Simulation summary

W at the (21-31) twin boundary in hcp Ru, 1 solute atom per 0.93 nm² / r²SCAN (remark: this method missed its lab check) / lowest segregation energy, referenced to a substitutional site in bulk Ru (negative values favour segregation) -0.24 eV